DFT results

Ca<sub>2</sub>RhN<sub>2</sub> in I4/mmm, #139 by optB88-vdW (remark: without LO-TO splitting) → highest optical phonon frequency at Γ 724 1/cm
Bi<sub>3</sub>GaO<sub>6</sub> in P2<sub>1</sub>/c, #14 by DFT-r2SCAN (remark: without LO-TO splitting) → highest optical phonon frequency at Γ 557 1/cm
FrRuF<sub>6</sub> in R-3m, #166 by DFT-PBEsol (remark: without LO-TO splitting) → highest optical phonon frequency at Γ 637 1/cm
YLuO3 in R3c by DFT-PBEsol (remark: without LO-TO splitting) → highest optical phonon frequency at Γ 597 1/cm
Y<sub>6</sub>BS<sub>5</sub> in C2/m, #12 by SevenNet-l3i5 (machine-learned potential) (remark: without LO-TO splitting) → highest optical phonon frequency at Γ 423 1/cm
KLi2F3 in I4/mmm by PET-MAD-S 1.6 (machine-learned potential) (remark: without LO-TO splitting) → highest optical phonon frequency at Γ 499 1/cm
CaPd<sub>2</sub>Sb in Pnma, #62 by PET-OMat-S (machine-learned potential) (remark: without LO-TO splitting) → highest optical phonon frequency at Γ 215 1/cm
MgMo<sub>2</sub>Si<sub>2</sub> in P4/mbm, #127 by PET-OMAD-S (machine-learned potential) (remark: without LO-TO splitting) → highest optical phonon frequency at Γ 515 1/cm
VCu<sub>2</sub> in I4/mmm, #139 by PET-OMat-S (machine-learned potential) (remark: without LO-TO splitting) → highest optical phonon frequency at Γ 256 1/cm
TaNb<sub>10</sub> in C2/m, #12 by DFT-PBEsol (remark: without LO-TO splitting) → highest optical phonon frequency at Γ 215 1/cm
Cu<sub>11</sub>Al in P-62m, #189 by EAM (force field) (remark: without LO-TO splitting) → highest optical phonon frequency at Γ 285 1/cm
Ca2W2N5 in C2/m by DFT-PBEsol (remark: without LO-TO splitting) → highest optical phonon frequency at Γ 946 1/cm
CoPtCu<sub>4</sub> in P-3m1, #164 by DFT-PBEsol (remark: without LO-TO splitting) → highest optical phonon frequency at Γ 274 1/cm
PdAuIn<sub>2</sub> in Fm-3m, #225 by DFT-PBEsol (remark: without LO-TO splitting) → highest optical phonon frequency at Γ 129 1/cm
LaRhPdIn<sub>2</sub> in P4/nmm, #129 by DFT-PBEsol (remark: without LO-TO splitting) → highest optical phonon frequency at Γ 216 1/cm
La<sub>2</sub>Y<sub>3</sub> in R-3m, #166 by vdW-DF2 (remark: without LO-TO splitting) → highest optical phonon frequency at Γ 126 1/cm
InGaAlP<sub>3</sub> in Cc, #9 by DFT-PBEsol (remark: without LO-TO splitting) → highest optical phonon frequency at Γ 433 1/cm
Sc<sub>4</sub>FeGa<sub>3</sub> in P4/mmm, #123 by MACE-MPA-0 (machine-learned potential) (remark: without LO-TO splitting) → highest optical phonon frequency at Γ 245 1/cm
SnSi8C in Cm by DFT-PBEsol (remark: without LO-TO splitting) → highest optical phonon frequency at Γ 701 1/cm
SrScAgSSe<sub>2</sub> in Cmcm, #63 by DFT-PBEsol (remark: without LO-TO splitting) → highest optical phonon frequency at Γ 288 1/cm
Mo3Ru5 in P-6m2 by PET-MAD-S 1.6 (machine-learned potential) (remark: without LO-TO splitting) → highest optical phonon frequency at Γ 220 1/cm
orthorhombic ZnRh2B in Cmcm by PET-OMat-S (machine-learned potential) (remark: without LO-TO splitting) → highest optical phonon frequency at Γ 585 1/cm
SrLa<sub>7</sub> in Immm, #71 by PET-OMAD-S (machine-learned potential) (remark: doubtful: it relaxed to a cell whose proportions differ from the given one's by over 8%; without LO-TO splitting) → highest optical phonon frequency at Γ 94 1/cm
HfZrSSe<sub>3</sub> in Cm, #8 by rVV10 (remark: without LO-TO splitting) → highest optical phonon frequency at Γ 284 1/cm